First-principles data

## SrCuZn$_{2}$In in Imm2, #44
r²SCAN results
volume per atom: 21.1 Å³ per atom

## wurtzite boron phosphide, (11$\bar{2}$0) biaxial strain, ε$_{∥}$ = +2.25%, ε$_{⊥}$ = 0
r²SCAN results
theoretical VBM–CBM gap: 1.27 eV
experiment: unstrained BP (phase not stated): band gap 2.1 eV (approximate value)

## AgTlSe$_{2}$ in R$\bar{3}$m, #166
r2SCAN+D3(BJ) results
average DOS within approximately ±0.2 eV of the Fermi level: 0.580 states/eV per atom
⟨v$_{F}$⟩: 5.017 10⁵ m/s

## KScTe$_{2}$ in P6$_{3}$/mmc, #194, cell parameters taken from RbScTe$_{2}$
GGA-PBEsol results
lowest zone-center optical phonon frequency (negative if imaginary): 27.30 cm^-1

## RbAgZnS2 in C2/c
rVV10 results
electron effective mass m*: 0.17 m0

## InSb2Te in P-1
GGA-PBEsol results
volume per atom: 29.3 Å³ per atom

## ZrTiAg in P4/nmm, #129
GGA-PBEsol results
ρλ perpendicular to the c-axis: 11.57 10⁻¹⁶ Ω m²
out-of-plane (c-axis) ρλ product: 17.18 10⁻¹⁶ Ω m²
Voigt-Reuss-Hill Poisson ratio ν$_{VRH}$: 0.343
polycrystalline longitudinal sound velocity: 4.762 km s⁻¹
transverse sound velocity v$_{t}$ of the polycrystalline aggregate: 2.326 km s⁻¹
elastic-constant Debye temperature T$_{D}$: 294.6 K

## KCd$_{2}$InTeSe$_{3}$ in Cm, #8
r²SCAN results
electron effective mass m*: 0.15 m0